CaZnV2O6 (space group P-1); r2SCAN meta-GGA; Curie temperature: 58 K; mean field temperature: 177 K; Curie Weiss temperature: 177 K; magnon bandwidth: 175 meV; spin wave stiffness: 64 meV Å²; exchange stiffness: 0.38 pJ/m
V2O3(SeO4)2 (space group C2/c), Dy-on-vanadium substitution, μi fixed by the host's decomposition phases; r2SCAN with HSE06 band edges; formation energy with Fermi level at valence band top (charge +2): -0.14 eV; formation energy with Fermi level at valence band top (charge +1): 0.20 eV; formation energy with Fermi level at valence band top (charge -1): 5.86 eV; formation energy with Fermi level at valence band top (charge -2): 7.72 eV
La2MgZnS5 (space group Cmc21); HSE06+SOC; undoped Seebeck coefficient (a, 900 K): -633 μV/K; undoped Seebeck coefficient (b, 900 K): -21 μV/K
rhombohedral NaRhO2 (0001)/4H SiC (0001)A stack; r2SCAN+rVV10; work of separation: 0.99 J/m²; shortest distance across: 2.55 Å; interface dipole: -3.22 eV
Li3IrF7 (space group Cm); r2SCAN meta-GGA; field gradient Vzz (Ir): -44.3 ×10²¹ V/m²; field gradient's asymmetry (Ir): 0.18; quadrupole coupling size (Ir): 873 MHz; highest NQR line (Ir): 439 MHz
BaYCuCoO5 (space group P4/nmm); r2SCAN meta-GGA; Curie Weiss temperature: -90 K
SrIrPdAl5 (space group Imm2), 193Ir Mössbauer spectrum; r2SCAN meta-GGA; quadrupole splitting (Ir): -0.46 mm/s; field gradient Vzz (Ir): -2.71 ×10²¹ V/m²; field gradient's asymmetry (Ir): 0.80
monolayer Bi2Se3 on Tl(10-10); r2SCAN+rVV10 with HSE06 band edges (remark: this method failed a lab check: a barrier's change between two contacts, against spectra); electron barrier: -0.992 eV
Lu3B5O12 (space group Pmna), Mg-on-Lu substitution, Wyckoff 8i, x = 0.14, y = 0.0, z = 0.31, growth conditions giving the defect its lowest formation energy; r2SCAN with HSE06 band edges (remark: further charges may be stable); formation energy with Fermi level in mid gap: -0.76 eV
YFeAl4 (space group Pmma); r2SCAN meta-GGA (remark: The state that began with all its spins parallel has moments of quite other sizes, and lies 33 meV per spin above this order in r2SCAN, which is far less than in the model. So its spins don't follow the model, and none of these values can be relied on); Curie Weiss temperature: -176 K
Zr3Fe8Si (space group R3m); r2SCAN+SOC; magnetic anisotropy constant: -0.11 MJ/m³; magnetic anisotropy energy: -0.015 meV per magnetic atom
LiLaGe2 (space group Pnma); HSE06+SOC; undoped Seebeck coefficient (b, 900 K): 4 μV/K